{"compound": "amorphous SiO2 with a free OH density of 1.4 nm⁻²", "system": "etch step (*O)2SiF2 + HF(g) + H2O(g) → (*O)SiF3 + *OH + H2O(g) (HF breaking the Si-O back bond, with H2O as the proton's relay; once the site has reacted with 1 HF), at the Si that starts bonded to F at 1.58, F at 1.58, O at 1.59 and O at 1.60 Å, whose 1.60 Å bond breaks, 1.45 nm² cell", "method": "r2SCAN+rVV10", "remark": "one patch of a glass that a learned potential made; one site of one small amorphous model; the saddle covers only a later part of the step; the saddle may be that of another motion; the surface is metastable, as it has a lower form", "zero-point contribution to the activation barrier measured from the adsorbed reactant [eV]": -0.01, "ZPE correction to the transition-state energy relative to the separated reactants [eV]": 0.15}